Calculated properties

Within CHGNet 0.3.0 (machine-learned potential), NaLiClI in R3m, No. 160 is found to have a mean atomic volume of 25.2 Å^3/atom. Within PBEsol, TiCo6Ge6 in P6/mmm (-3.6% biaxial strain in the (11-20) plane) is found to have a mean atomic volume of 12.0 Å^3/atom.